Simulation summary

Q: What does HSE06 give for a neutral fluorine self-interstitial in Rb4KF5 (Immm) (30-atom host supercell, chemical potentials taken from the elemental phases) (remark: doubtful: it includes the strain energy of another functional's geometry)?
A: The formation energy is 0.63 eV.

Q: What does HSE06 give for the (100) surface of ScPdAuAg (I-4m2) (4.0 Å film)?
A: The calculated VBM–CBM gap is 0.00 eV.

Task: estimate the PBEsol result for TiW5PtAl (Pmm2).
Answer: formation enthalpy -0.14 eV per atom

Q: What does CAM-B3LYP give for a nitrogen-on-oxygen substitution (site 2 of 4) in Cs2Li2TiO4 (P-1) (site fraction 1/16) (remark: doubtful)?
A: The calculated widest DOS gap near the Fermi level EF is 5.546 eV.